First-principles data

r2SCAN+rVV10 gives the (310) surface of MgCd4Se5 (I-4) a surface formation energy of 0.63 J m⁻².
DFT-r2SCAN predicts that SnPd3Mg (100) (C2/c, monoclinic) has a surface formation energy of 1.08 J m⁻².